Calculations on MgZr6O12 (space group R-3) with r²SCAN+rVV10 yield a volumetric mass density of 5.72 g/cm3, a decomposition energy (negative if stable) of 67 meV/atom, a cohesive energy (E_coh) of 7.35 eV atom⁻¹ and a total density of states (TDOS) at EF of 0.20 per eV per atom. Calculations on Co4Ni7Cu (space group P-3m1) with r2SCAN yield a fraction of the positive contribution to thermal expansion canceled by modes with negative Grüneisen parameters at 300 K (r2SCAN) of 0.00 %, a direction-averaged CLTE at 300 K (full QHA with r2SCAN) of 12.6 10⁻⁶/K and a thermally induced film stress on silicon per unit temperature difference (from the r2SCAN expansion coefficient) of 3.40 MPa/K. Calculations on Zr8O3N (space group C2/m) with r2SCAN yield a volumetric mass density of 6.77 g/cm3, a decomposition energy (negative if stable) of 56 meV/atom, a cohesive energy (E_coh) of 6.68 eV atom⁻¹ and a total density of states (TDOS) at EF of 0.27 per eV per atom. With the bands' velocities (r²SCAN, with PBEsol's spin-orbit correction), we obtain for PdTeSe (space group P3m1) a plasma frequency (r2SCAN, with any SOC correction) of 4.55 eV. Calculations on LuTiB4 (space group P6/mmm) with r2SCAN yield a volumetric mass density of 7.58 g/cm3, a decomposition energy (negative if stable) of 15 meV/atom, a cohesive energy (E_coh) of 6.56 eV atom⁻¹ and a total density of states (TDOS) at EF of 0.22 per eV per atom. Calculations on Li5Ni5Sn2O12 (space group C2) with r²SCAN+U yield a bulk modulus of 142 GPa. With r2SCAN, we obtain for a (112) slab of Cu4FeGe2S7 (space group C2) (remark: may be polar) a surface energy σ of 0.49 J/m2. Measurements on VO2 (P21/c) find a work function of 4.81 eV. With r2SCAN, we obtain for a (001) slab of VO2 (space group C2) a work function Φ of 5.08 eV. Calculations on La2Ni2In (space group P4/mbm) with r2SCAN yield a shear modulus μ of 27 GPa and a Young's modulus (Y) of 71 GPa. In experiments on AlCl3 (monoclinic, C2/m), the density is 2.48 g/cm³ (calculated from unit cell). With r²SCAN+rVV10, we obtain for AlCl3 (space group C2/m) a volumetric mass density of 1.98 g/cm3, a decomposition energy (negative if stable) of 71 meV/atom and a cohesive energy (E_coh) of 3.70 eV atom⁻¹. With r²SCAN+DMFT at 600 K with U = 7.5 eV and a fixed double counting, we obtain for CsCr2Se4 (space group P2/m) (u: 7.5, double counting: fixed, bands: r2scan, kelvin: 600) (remark: sensitive to the assumed scattering) a paramagnetic-state power factor at 600 K from dynamical mean-field theory of 2.8 μW/(cm K²). With r²SCAN+rVV10, we obtain for RbCO2N5 (space group Cc) a static dielectric constant ε0 of 4.2. Calculations on YAl7N8 (space group Cm) with r²SCAN with independent particles and HSE06's gap yield an Abbe number Vd of 35.5, a variation of the optical absorption onset with polarisation of 0.29 eV, an ion-clamped dielectric constant within the independent-particle approximation (IPA) of 4.35, a theoretical maximum solar cell efficiency for a film 500 nm thick of 0.0 % and an absorption coefficient at 589 nm of 0.00 per μm. Calculations on TlAsO2 (space group Cc) with r²SCAN+rVV10 yield a magnetic moment of 0.00 μ_B/atom. When Pb2O(SO4) (C2/m) is measured, the formation enthalpy is -1182 kJ/mol, or -1.531 eV/atom (lanarkite, 298 K). Calculations on Pb2O(SO4) (space group C2/m) with r²SCAN0 yield an enthalpy of formation of -1.53 eV atom⁻¹. With Boltzmann equation in r²SCAN+rVV10, we obtain for Sb2AsS2 (space group C2/m) (remark: relaxed again to a volume 9% larger than its try's) a mean relative phonon linewidth at 300 K (dispersion-corrected r2SCAN) of 11.6 %. Calculations on antiperovskite Ti3TlN with r2SCAN yield a volume per atom of 14.9 Å3/atom. With rev-vdW-DF2, we obtain for BaCuGa (space group P6_3/mmc) a magnetic moment of 0.00 μ_B/atom. With r²SCAN+rVV10, we obtain for ScIn2Se4 (space group R-3m) an enthalpy of formation of -1.03 eV atom⁻¹. Calculations on CuFeO3 (space group C2/m) with r²SCAN+U yield a calculated Eg of 0.59 eV. Calculations on MgTi3N4 (space group Pm-3m) with r²SCAN, quasi-harmonic to first order yield a direction-averaged linear expansion coefficient αL(300 K) computed with the r2SCAN functional of 8.2 10⁻⁶/K, a r²SCAN mean coefficient of linear thermal expansion (CLTE) between 300 and 1000 K of 10.0 10⁻⁶/K, a Grüneisen γ (300 K, r²SCAN) of 2.01 and an isochoric temperature derivative of pressure at 300 K from r2SCAN of 6.41 MPa/K. Calculations on the (011) surface of Ag2ZnIn2S5 (space group C2221) with r2SCAN yield a surface energy σ of 0.44 J/m2. With r²SCAN+DMFT at 600 K with a fixed double counting, paramagnetic, with an assumed rate for phonons, we obtain for ScMn2 (space group Cmcm) a dc resistivity ρ at T = 600 K (DMFT) of 124 μΩ-cm. With r²SCAN+U+rVV10, we obtain for TiICl2 (space group P-1) (remark: the magnetic order is undecided) a largest local moment of 0.84 Bohr magnetons, a saturation magnetization of 0.10 T and an energy of the lowest non-ferromagnetic order relative to the ferromagnetic state of 0.0 meV per magnetic atom. With r2SCAN, we obtain for CaRu2IrB2 (space group Cmmm) a volumetric mass density of 9.59 g/cm3, a decomposition energy (negative if stable) of 66 meV/atom, a cohesive energy (E_coh) of 6.13 eV atom⁻¹ and a total density of states (TDOS) at EF of 0.41 per eV per atom. Calculations on ZrSnSe4 (space group P-3m1) (wavelength: 780, thickness: 2000, diameter: 20, bias: 3, gap: HSE06, bands: semilocal) with HSE06, with r²SCAN's spin-orbit correction yield a calculated absorber energy bandgap (Eg) in the photodiode of 0.84 eV. With r²SCAN, from the optical spectrum, we obtain for ZnAl5 (space group P4/mmm) a plasma frequency ωp of the free electrons of 11.07 eV. Calculations on BiMnS2Cl (space group Pnma) with r2SCAN yield a bulk modulus of 41 GPa. Calculations on LaPtCuSn2 (space group P2_1/m) with the Boltzmann equation for a metal (on r²SCAN's electron-phonon coupling, with PBEsol's spin-orbit correction) yield an electron λ_mfp (300 K, r2SCAN, any SOC correction applied) of 7.4 nm, a phonon contribution to the electrical resistivity at 300 K at the r2SCAN level, with any spin-orbit coupling (SOC) correction included of 23.52 μΩ-cm, a ρ(300 K) for 8 nm × 8 nm wire (r2SCAN, SOC-corrected where applicable) of 33.9 μΩ-cm, an electron Drude lifetime τD at T = 300 K from r2SCAN, with spin–orbit correction if any of 9.6 fs, a resistivity anisotropy ρ_max/ρ_min of 2.09 and a smallest principal value of the phonon-limited resistivity tensor at 300 K of 19.05 μΩ-cm. Calculations on CaBi2O(BO3)2 (space group P63/m) with r²SCAN+rVV10 yield a volume per atom of 12.1 Å3/atom. With Meep, on r²SCAN, we obtain for LaIrO5 (space group P-1) a photomask dense-line image contrast of 100 % and a best focus (BF) difference between two pitches on the photomask of 15.9 nm. Calculations on L21 ScNi2Sn with r²SCAN+rVV10 yield a width of the energy window where the principal components of Re ε differ in sign of 0.00 eV, a chroma C* of 15, a L* value of 72.5, an a* of 12, a b* (yellowness/blueness) of 9 and a minimum plasma frequency over polarization directions of 4.02 eV.